Simulation summary

formula & symmetry & method & shear modulus [GPa] & modulus of elasticity [GPa] \\
\hline
MnAl$_2$ & C2/c, No. 15 & r2SCAN meta-GGA & 67 & 163 \\
Zr$_3$MnRuAlO & F-43m, No. 216 & r2SCAN meta-GGA & 92 & 230 \\